zinc-blende cadmium(II) telluride (space group F-43m), Zr_Cd center
functional: HSE06
free-to-bound emission linewidth at 300 K (hole capture in charge state +1): 0.28 eV

ordered Mg0.5Zn0.5O (space group Pmc2_1), Nb_Zn center, alloy with an ordered atomic arrangement
functional: HSE06
free-to-bound emission linewidth at 300 K (hole capture in charge state +2): 0.77 eV

Al7BN8 (space group Cm), Na on Al's site, an ordered alloy, on the 4b site with 4 N neighbours at a mean 1.90 Å
functional: DD-RSH-CAM
remark: a lower state may be missing
full width at half maximum of the emission band at 300 K for electron capture at charge -1: 0.66 eV

YAl3N4 (space group Cm), Pd_Y center, alloy with an ordered atomic arrangement
functional: HSE06
full width at half maximum of the emission band at 300 K for electron capture at charge 0: 0.49 eV

ordered Mg0.125Zn0.875Se (space group F-43m), Ir_Mg center, alloy with an ordered atomic arrangement
functional: HSE06
full width at half maximum of the emission band at 300 K for electron capture at charge +1: 0.34 eV

ordered Mg0.25Zn0.75Se (space group P-43m), W_i center, alloy with an ordered atomic arrangement
functional: HSE06
remark: a lower state may be missing; this method missed its lab check on levels
full width at half maximum of the emission band at 300 K for electron capture at charge +3: 0.29 eV

cristobalite-like germanium(IV) selenide (space group I-42d), Au_Ge center
functional: HSE06
free-to-bound emission linewidth at 300 K (hole capture in charge state -2): 0.29 eV

ordered Ga0.875Al0.125As (space group F-43m), Pt_Al center, alloy with an ordered atomic arrangement
functional: HSE06
free-to-bound emission linewidth at 300 K (hole capture in charge state -1): 0.19 eV

zinc-blende GaSb (space group F-43m), Pt on Ga's site
functional: DD-RSH-CAM
remark: an unsure finite-size correction
full width at half maximum of the emission band at 300 K for electron capture at charge 0: 0.21 eV

zinc-blende CdS (space group F-43m), interstitial Pt
functional: DD-RSH-CAM
remark: a lower state may be missing; this method missed its lab check on levels
full width at half maximum of the emission band at 300 K for electron capture at charge +1: 0.38 eV